Simulation summary

Q: What does collision-limit rate theory on ωB97M-V//ωB97X-D3(BJ) give for In(NH$_2$)$_2$F + NH$_3$ → In(NH$_2$)$_3$ + HF (gas-phase protonolysis) (remark: this method missed its lab check on rates; no saddle was found, and the real rate may be far lower)?
A: The log10 of an upper limit on the reaction probability per collision at 100 °C in the high-pressure limit is -9.2, the log10 of an upper limit on the reaction probability per collision at 200 °C in the high-pressure limit is -7.3, the log10 of an upper limit on the reaction probability per collision at 300 °C in the high-pressure limit is -6.1 and the log10 of an upper limit on the reaction probability per collision at 400 °C in the high-pressure limit is -5.2.

Task: estimate the collision-limit rate theory on ωB97M-V//ωB97X-D3(BJ) result for the gas-phase protolysis Hf(NH2)3F + NH3 → Hf(NH2)4 + HF (remark: this method missed its lab check on rates; no saddle was found, and the real rate may be far lower).
Answer: log10 of an upper limit on the reaction probability per collision at 100 °C in the high-pressure limit -17.2, log10 of an upper limit on the reaction probability per collision at 200 °C in the high-pressure limit -13.6, log10 of an upper limit on the reaction probability per collision at 300 °C in the high-pressure limit -11.2 and log10 of an upper limit on the reaction probability per collision at 400 °C in the high-pressure limit -9.5

Task: estimate the collision-limit rate theory on ωB97M-V//ωB97X-D3(BJ) result for the gas-phase ligand exchange Hf(CH3)Cl3 + Al(CH3)3 → Hf(CH3)2Cl2 + Al(CH3)2Cl (remark: not checked against measurements; no saddle was found, and the real rate may be far lower).
Answer: log10 of an upper limit on the reaction probability per collision at 100 °C in the high-pressure limit -2.4, log10 of an upper limit on the reaction probability per collision at 200 °C in the high-pressure limit -1.7, log10 of an upper limit on the reaction probability per collision at 300 °C in the high-pressure limit -1.3 and log10 of an upper limit on the reaction probability per collision at 400 °C in the high-pressure limit -1.0

Q: What does collision-limit rate theory on ωB97M-V//ωB97X-D3(BJ) give for the metathesis reaction HfF$_4$ + Ga(CH$_3$)$_3$ → Hf(CH$_3$)F$_3$ + Ga(CH$_3$)$_2$F in the gas phase (remark: not checked against measurements; no saddle was found, and the real rate may be far lower)?
A: The log10 of an upper limit on the reaction probability per collision at 100 °C in the high-pressure limit is -10.2, the log10 of an upper limit on the reaction probability per collision at 200 °C in the high-pressure limit is -7.8, the log10 of an upper limit on the reaction probability per collision at 300 °C in the high-pressure limit is -6.2 and the log10 of an upper limit on the reaction probability per collision at 400 °C in the high-pressure limit is -5.1.

Task: estimate the collision-limit rate theory on ωB97M-V//ωB97X-D3(BJ) result for the gas-phase reaction Al(CH$_3$CH(CH$_3$)O)(CH$_3$)$_2$ + Br → Al(CH$_3$C(CH$_3$)O)(CH$_3$)$_2$ + HBr, an abstraction (remark: no saddle was found, and the real rate may be far lower; the pair may be trapped as a complex).
Answer: log10 of an upper limit on the reaction probability per collision at 100 °C in the high-pressure limit -2.3, log10 of an upper limit on the reaction probability per collision at 200 °C in the high-pressure limit -1.4, log10 of an upper limit on the reaction probability per collision at 300 °C in the high-pressure limit -0.9 and log10 of an upper limit on the reaction probability per collision at 400 °C in the high-pressure limit -0.6

Task: estimate the collision-limit rate theory on ωB97M-V//ωB97X-D3(BJ) result for the gas-phase ligand exchange Rh(hfac)(CO)2 + SiH3N(CH3)2 → Rh(N(CH3)2)(CO)2 + SiH3OC(CF3)(CHC(CF3)(O)) (hfac: hexafluoroacetylacetonate) (remark: not checked against measurements; no saddle was found, and the real rate may be far lower).
Answer: log10 of an upper limit on the reaction probability per collision at 100 °C in the high-pressure limit -20.3, log10 of an upper limit on the reaction probability per collision at 200 °C in the high-pressure limit -15.8, log10 of an upper limit on the reaction probability per collision at 300 °C in the high-pressure limit -12.9 and log10 of an upper limit on the reaction probability per collision at 400 °C in the high-pressure limit -10.8